Computed values

formula; space group; system; theory; result
SnSSe; No. 156; two-dimensional crystal, number of layers: 2; PBE+D3(BJ); energy of cleavage 0.33 J m-2
SiGe3; P3m1; (11-20) surface, 4.0 Å film, hydrogen-capped; DFT-r2SCAN; VBM depth below vacuum 5.65 eV